Computed values

When gaseous NiBr(NH2)⁻ (doublet, anion of: amidobromonickel) is calculated with ωB97X-D3(BJ), the Ni–Br interatomic distance is 2.311 Å, the Ni–N interatomic distance is 1.829 Å and the bromine–nickel–nitrogen angle is 180 °.